Computed values

The etch step (*Si)3SiF + NF3(g) → (*Si)2SiF2 + *Si(NF2) (NF3 breaking the Si-Si back bond) on Si(111) with every top Si atom bearing a single F (1.15 nm² surface cell) was studied in HSE06-D3(BJ)//r2SCAN+rVV10 (remark: not checked against measurements; a ligand bridges two atoms, which the equation doesn't show; other bonds change too), where its reaction energy (from the separated reactants to the product) equals -0.37 eV.

A Si atom (bonded to 3 O at 1.62 to 1.64 Å and 1 Si at 2.32 Å; 1.4 Å from the defect's centre; 6.7 Å into the amorphous SiO2 from the other interface) at an O vacancy (charge 0; 6.2 Å into the amorphous SiO2 from the interface) in a stack of monoclinic HfO₂(001) slab supported on non-crystalline SiO₂ was studied in HSE06 ΔSCF (remark: atoms' shifts narrowly missed their lab check; one small model of the interface; the frozen core made Si's shifts 12% too large in test molecules), where its core-level Si 2p binding-energy shift (relative to the mean line inside the amorphous SiO2 without the defect) equals -1.07 eV.

Within RPBE on r2SCAN geometries, an Nb atom occupying an Ru site in amorphous Ru₅₀Ti₅₀ (sample mean, one value per site) (remark: the same calculation in r2SCAN missed its lab check; a learned potential made the glass; only 2 sites gave a value; sites were chosen for an easy hop of the host's atom) is found to have an activation energy of the vacancy hop relative to Ru's own (barrier difference less binding) of 0.08 eV.

Within PBEsol on HSE06 geometries, the point defect Au_Hf in HfZrO₄ (HZO) in Pc (polar orthorhombic phase, Hf and Zr in alternate (001) planes, charge -2, spin 1/2, about C1 symmetry, nucleus: O with 1 Hf at 2.14 Å, 2 Zr at 2.15 to 2.23 Å and 1 Au at 2.24 Å, 2.24 Å from the atom with the most spin) is found to have an isotropic ¹⁷O hyperfine coupling a of -47.7 MHz, an axial ¹⁷O hyperfine coupling b (A∥ = a + 2b) of -14.8 MHz, a quadrupole coupling eQVzz/h of ¹⁷O of -2.22 MHz and a net spin on the atom (in its Voronoi cell) of 0.095 electrons.